DFT results

According to rVV10, SnMn$_2$S$_6$ (space group P-3m1) has a Hill shear modulus of 23.10 GPa, a Young's modulus E in the Hill approximation of 57.85 GPa, a second-order elastic constant C$_{11}$ of 131.6 GPa, a second-order elastic constant C$_{12}$ of 31.64 GPa, a second-order elastic constant C$_{13}$ of 16.60 GPa and a second-order elastic constant C$_{33}$ of 34.08 GPa.
According to PET-MAD-S 1.6 (machine-learned potential), NbSi$_3$CGe$_3$ (space group Pmm2) has a Hill shear modulus of 36.91 GPa, a Young's modulus E in the Hill approximation of 98.76 GPa, a Voigt-Reuss-Hill Poisson ratio ν$_{VRH}$ of 0.338, an isotropic aggregate V$_P$ of 5.824 km s⁻¹, a transverse sound velocity v$_t$ of the polycrystalline aggregate of 2.882 km s⁻¹ and a Debye temperature from elastic wave velocities of 360.8 K.
According to MACE-MPA-0 (machine-learned potential), ZrTi$_3$N$_2$ (space group Imma) has a Hill shear modulus of 91.52 GPa, a Young's modulus E in the Hill approximation of 236.4 GPa, a Voigt-Reuss-Hill Poisson ratio ν$_{VRH}$ of 0.292, an isotropic aggregate V$_P$ of 7.562 km s⁻¹, a transverse sound velocity v$_t$ of the polycrystalline aggregate of 4.102 km s⁻¹ and a Debye temperature from elastic wave velocities of 574.1 K.
At the PBEsol level, MgYCuAsP (space group Cm) shows a Hill shear modulus of 42.67 GPa, a Young's modulus E in the Hill approximation of 107.2 GPa, a highest Gamma-point phonon wavenumber of the calculated cell of 356.7 1/cm, a ΔH$_{mix}$ relative to MgYCuP$_2$ (P3m1) and MgYCuAs$_2$ (P3m1) of 3.137 meV atom⁻¹, a Voigt-Reuss-Hill Poisson ratio ν$_{VRH}$ of 0.257 and an isotropic aggregate V$_P$ of 5.175 km s⁻¹.
According to MACE-MPA-0 (machine-learned potential), SrIrRhSe$_6$ (space group P312) has a Hill shear modulus of 18.48 GPa, a Young's modulus E in the Hill approximation of 49.96 GPa, a second-order elastic constant C$_{11}$ of 105.9 GPa, a second-order elastic constant C$_{12}$ of 72.10 GPa, a second-order elastic constant C$_{13}$ of 38.34 GPa and a second-order elastic constant C$_{33}$ of 53.32 GPa.
According to EAM (force field), Pt$_2$AuCu$_2$ (space group C2/m) has a Hill shear modulus of 52.08 GPa, a Young's modulus E in the Hill approximation of 143.8 GPa, a highest Gamma-point phonon wavenumber of the calculated cell of 201.2 1/cm, a Voigt-Reuss-Hill Poisson ratio ν$_{VRH}$ of 0.381, an isotropic aggregate V$_P$ of 3.958 km s⁻¹ and a transverse sound velocity v$_t$ of the polycrystalline aggregate of 1.735 km s⁻¹.
At the PET-OMat-S (machine-learned potential) level, La$_6$Sb$_2$Se$_3$S (space group C2) shows a Hill shear modulus of 29.68 GPa, a Young's modulus E in the Hill approximation of 76.72 GPa, a Voigt-Reuss-Hill Poisson ratio ν$_{VRH}$ of 0.292, an isotropic aggregate V$_P$ of 4.049 km s⁻¹, a transverse sound velocity v$_t$ of the polycrystalline aggregate of 2.193 km s⁻¹ and a Debye temperature from elastic wave velocities of 234.0 K.
At the PET-OMAD-S (machine-learned potential) level, SrMg5 (space group F-43m) shows a Hill shear modulus of 13.76 GPa, a Young's modulus E in the Hill approximation of 35.59 GPa, a second-order elastic constant C$_{11}$ of 39.54 GPa, a second-order elastic constant C$_{12}$ of 23.27 GPa, a second-order elastic constant C$_{44}$ of 19.57 GPa and a Voigt-Reuss-Hill Poisson ratio ν$_{VRH}$ of 0.293.
At the SevenNet-l3i5 (machine-learned potential) level, Cs2AgPbF6 (space group Fm-3m) shows a Hill shear modulus of 11.41 GPa, a Young's modulus E in the Hill approximation of 31.64 GPa, a second-order elastic constant C$_{11}$ of 57.33 GPa, a second-order elastic constant C$_{12}$ of 40.87 GPa, a second-order elastic constant C$_{44}$ of 14.21 GPa and a Voigt-Reuss-Hill Poisson ratio ν$_{VRH}$ of 0.386.
At the SevenNet-0 (machine-learned potential) level, SrRhCoP$_2$ (space group I-4m2) shows a Hill shear modulus of 18.66 GPa, a Young's modulus E in the Hill approximation of 51.61 GPa, a second-order elastic constant C$_{11}$ of 136.8 GPa, a second-order elastic constant C$_{12}$ of 63.27 GPa, a second-order elastic constant C$_{13}$ of 53.33 GPa and a second-order elastic constant C$_{33}$ of 79.50 GPa.
At the PBEsol level, Sn2Zn2Se3Te (space group C2) shows a Hill shear modulus of 17.60 GPa, a Young's modulus E in the Hill approximation of 44.77 GPa, a Voigt-Reuss-Hill Poisson ratio ν$_{VRH}$ of 0.272, an isotropic aggregate V$_P$ of 3.084 km s⁻¹, a transverse sound velocity v$_t$ of the polycrystalline aggregate of 1.726 km s⁻¹ and a Debye temperature from elastic wave velocities of 193.7 K.
According to PBEsol, B$_2$NP (space group Pmn2$_1$) has a Hill shear modulus of 205.3 GPa, a Young's modulus E in the Hill approximation of 473.8 GPa, a Voigt-Reuss-Hill Poisson ratio ν$_{VRH}$ of 0.154, a Vickers hardness H$_V$ from an empirical formula of 31.00 GPa and an isotropic aggregate V$_P$ of 12.46 km s⁻¹.